Calculations on Ir incorporated on the In sublattice in bixbyite indium oxide in Ia-3, cubic (charge +2, spin 1, on the In site with 6 O at a mean 2.18 Å, about Ci symmetry, nucleus: In with 6 O at 2.12 to 2.28 Å, 3.37 Å from the atom with the most spin, mean of 2 alike) with DD-PBE0 on HSE06 geometries yield an indium-115 quadrupole coupling constant eQV_zz/h of 160 MHz and a spin-up minus spin-down electron count in the atom's Voronoi cell of -0.001 electrons.